{"compound": "MnZn", "space_group": "Pm-3m", "system": "on the lattice of AgZn", "method": "PBEsol", "magnetic moment [μB/atom]": 1.75}